Computed values

| Crystal | Symmetry | System | Method | Result |
|---|---|---|---|---|
| CsAgPSe3 | P21/c | at 300 K | r2SCAN+rVV10 | lattice thermal conductivity 0.38 W/(m K); isotopically pure lattice thermal conductivity 0.38 W/(m K); lattice thermal conductivity in 100 nm grains 0.34 W/(m K); lattice thermal diffusivity 0.29 mm²/s; isochoric heat capacity 1.31 MJ/(m³ K); heat capacity weighted anharmonic linewidth percent of frequency 5.4 |
| stannite Cu2CdGeS4 | - | - | r2SCAN | band gap's slope at 300 K -0.24 meV/K; band gap's zero point shift -80 meV; band gap's shift at 300 K -116 meV; band gap's change from 0 to 300 K -36 meV; mean electronic permittivity 8.10 |